Computed values

We ran HSE06 on the O 1s XPS peak of β-tellurium trioxide and found that its EB measured from E_VBM is 526.87 eV. When the S 2p3/2 XPS peak of orthorhombic BaCoOS (space group Cmcm) is calculated with HSE06, the EB measured from E_VBM is 159.85 eV. When the F 1s XPS peak of monoclinic vanadium tetrafluoride (VF4) (space group P21/c) is calculated with HSE06, the EB measured from E_VBM is 680.66 eV. We ran r2SCAN on the Ni 2p XPS peak of ilmenite nickel titanate (space group R-3) (reference: NiAl, in space group 221) and found that its EB measured from E_VBM is 853.29 eV, its core-level shift (CLS) is 0.49 eV, its core-level shift in the initial-state approximation is -0.80 eV and its screening correction to the initial-state core-level shift is 1.29 eV. When the In 3d XPS peak of monoclinic In3AlN4 (space group Cm) (reference: indium, in space group 139) is calculated with r2SCAN, the EB measured from E_VBM is 442.99 eV, the core-level shift (CLS) is -0.91 eV, the core-level shift in the initial-state approximation is -2.05 eV and the screening correction to the initial-state core-level shift is 1.13 eV. We ran HSE06 on the Mo 3d5/2 XPS peak of beta-molybdenum disilicide (space group P6222) and found that its EB measured from E_VBM is 226.77 eV. We ran r²SCAN+U on the O 1s XPS peak of monoclinic Ba2VO4 (space group P21/c) and found that its EB measured from E_VBM is 530.10 eV. We ran HSE06 on the S 2p3/2 XPS peak of tetragonal Cu2AlBS4 (space group I-4) and found that its EB measured from E_VBM is 161.55 eV. We ran r2SCAN on the O 1s XPS peak of monoclinic perovskite bismuth scandate (reference: IrO2, in space group 136) and found that its EB measured from E_VBM is 527.71 eV, its core-level shift (CLS) is -2.29 eV, its core-level shift in the initial-state approximation is -3.38 eV and its screening correction to the initial-state core-level shift is 1.09 eV. When the Sr 3d5/2 XPS peak of trigonal SrBi2O6 (space group P-31m) is calculated with HSE06, the EB measured from E_VBM is 128.89 eV. We ran HSE06 on the Cu 2p3/2 XPS peak of chalcopyrite copper aluminum ditelluride and found that its EB measured from E_VBM is 930.01 eV. When the S 2p3/2 XPS peak of orthorhombic YCuS2 (space group Pnma) is calculated with HSE06, the EB measured from E_VBM is 160.52 eV. We ran r2SCAN on the Sc 2p XPS peak of rhombohedral ScSb3Te6 (space group R-3m) (reference: scandium, in space group 194) and found that its EB measured from E_VBM is 399.56 eV, its core-level shift (CLS) is 1.26 eV, its core-level shift in the initial-state approximation is 1.00 eV and its screening correction to the initial-state core-level shift is 0.26 eV. When the O 1s XPS peak of trigonal GeSi3O8 (space group P3221) (reference: IrO2, in space group 136) is calculated with r2SCAN, the EB measured from E_VBM is 529.28 eV, the core-level shift (CLS) is -0.72 eV, the core-level shift in the initial-state approximation is -3.87 eV and the screening correction to the initial-state core-level shift is 3.16 eV. When the Se 3d XPS peak of triclinic selenium disulfide (SeS2) (space group P1) (reference: 2H-NbSe2, in space group 194) is calculated with r2SCAN, the EB measured from E_VBM is 54.49 eV, the core-level shift (CLS) is 1.39 eV, the core-level shift in the initial-state approximation is 0.66 eV and the screening correction to the initial-state core-level shift is 0.73 eV. When the Cd 3d XPS peak of cubic Cd3ZnTe4 (space group P-43m) (reference: cadmium, in space group 194) is calculated with r2SCAN, the EB measured from E_VBM is 404.64 eV, the core-level shift (CLS) is -0.56 eV, the core-level shift in the initial-state approximation is -1.35 eV and the screening correction to the initial-state core-level shift is 0.79 eV.